formula, case, functional, remark, mean Br-Hf ICOHP (added Br bonded to 1 Hf) [eV], mean Br-Hf bond order ICOBI (added Br bonded to 1 Hf)
"initially bare monoclinic HfO2(-111), after adsorbing 10.7 HBr per nm²", 1.31 nm² cell, r2SCAN+rVV10, "a rebuilt layer, which a real surface needn't reach; from a provisional projection", -3.10, 0.53